Formula, Symmetry, System, expt., Functional, Remark, Result
Mg3ZnS4, Pm-3m, "neutral Zn interstitial, 32-atom cell, from the pure elements", -, PBEsol, -, energy of formation 1.98 eV
Sc8AlInN10, P4/m, -, -, PBE, doubtful: it includes the strain energy of another functional's geometry, formation energy per atom -1.78 eV per atom
rutile GeO2, P42/mnm, -, band gap = 4.68 eV (rutile), rSCAN, -, theoretical band gap 1.92 eV
SnGeSSe, Pm, -, -, rev-vdW-DF2, -, theoretical E_g (direct) 1.065 eV
Ge3Si3N8, "Pm, #6", "neutral missing germanium atom (site 2 of 3), periodic cell with 28 atoms", -, HSE06, -, theoretical max. energy gap near E_F 1.887 eV; theoretical E_LUMO − E_HOMO 1.596 eV; net spin magnetic moment per cell 4 Bohr magnetons; maximum local spin moment 0.650 Bohr magnetons
InS, "Pnnm, #58", "substitutional arsenic impurity at the sulfur site, As doping level: 12.5%", -, PBE, "doubtful: the moment doesn't fit the electron count, so bands are partly filled on this k-mesh", net spin magnetic moment per cell 0.687 Bohr magnetons; maximum local spin moment 0.148 Bohr magnetons
InScO3, "R3c, #161", "neutral missing oxygen atom, periodic cell with 40 atoms", -, PBEsol, -, theoretical max. energy gap near E_F 1.925 eV; theoretical E_LUMO − E_HOMO 1.925 eV
NbTaAlScO8, "Cm, #8", -, -, MACE-MPA-0+D3(BJ) (machine-learned potential), -, V/N 13.0 Å^3/atom